Task: estimate the r²SCAN result for Al2ZnO4 spinel (Fd-3m) (-2.4% isotropic strain within the (001) plane).
Answer: ρ_calc 4.722 g/cm³, mean NN distance 1.892 angstrom, distance from zinc to the closest atom in its first coordination shell 1.934 angstrom, maximum distance from Zn to its first-shell neighbors 1.934 angstrom and out-of-plane strain ε_⊥ for the (001) orientation 2.617 %
As measured, unstrained Al2ZnO4 (gahnite, Fd-3m) has a density of 4.55 g/cm³ (specific gravity of mineral).

Q: What does PBEsol give for a two-dimensional (2D) nanosheet of W3MoSe6Te2 (uniaxial strain of +2% in the sheet plane, transverse to the shortest primitive vector)?
A: The unit-cell edge length a is 6.746 angstrom, the unit cell dimension b is 11.53 angstrom, the mean NN distance is 2.552 angstrom, the thickness t measured between outermost atomic centres is 3.544 angstrom, the distance from tungsten to the closest atom in its first coordination shell is 2.519 angstrom and the maximum distance from W to its first-shell neighbors is 2.724 angstrom.

Task: estimate the PBE result for PbCaZrHfO6 (F-43m).
Answer: cell volume per atom 14.2 A^3/atom

Q: What does PBEsol give for InAlP2 (R3m) (on the lattice of GaAlP2)?
A: The static relative permittivity is 11.1.

Q: What does PBE give for PbSc2Si (Pmn2_1)?
A: The near-Fermi-level density of states (DOS, window half-width ≈ 0.2 eV) is 0.586 states/eV per atom.

Task: estimate the PBE result for Sn2GeSi (Pmm2) (+1.5% isotropic strain within the (001) plane).
Answer: calculated band gap E_g 0.00 eV

Task: estimate the PBEsol result for RbCsGeI6 (F-43m).
Answer: softest optical mode frequency at q = 0 (negative if unstable) 20.46 1/cm

Task: estimate the r²SCAN result for AuInSb2 (P3m1).
Answer: formation energy from the elements 0.02 eV atom⁻¹